Calculated properties

| compound | space group | method | result |
|---|---|---|---|
| AuSbSn2 | #164 | PET-OMat-S (machine-learned potential) | incompressibility 39 GPa |
| CsInBrF2 | #44 | PET-MAD-S 1.6 (machine-learned potential) | heat of formation -2.31 eV per atom |